Calculated properties

Compound	System	Functional	Remark	Result
amorphous In-Zn oxide (In:Zn = 1:1)	Zn atom (bonded to 4 O at 1.89 to 2.04 Å) (the higher in coupling of 2 such), defect-free, quenched sample 1	HSE06 on r2SCAN geometries	such values missed their lab check; a learned potential made the glass	QCC C_Q for Zn-67 -23.9 MHz
amorphous In-Ga-Zn oxide (In:Ga:Zn = 3:1:1)	In atom (bonded to 5 O at 2.10 to 2.20 Å), defect-free, quenched sample 3	HSE06 on r2SCAN geometries	such values missed their lab check, which had only other elements; a learned potential made the glass	C_Q(¹¹⁵In) 352 MHz